{"formula": "NaZnSb (sodium zinc antimonide)", "sg": "P4/nmm, No. 129", "case": "element: Zn", "xc": "r2SCAN+rVV10", "Zn EFG Vzz [10²¹ V/m²]": -1.51, "zinc quadrupole asymmetry parameter": 0.00, "quadrupole coupling constant of ⁶⁷Zn [MHz]": 4.45, "highest ⁶⁷Zn NQR frequency [MHz]": 1.33}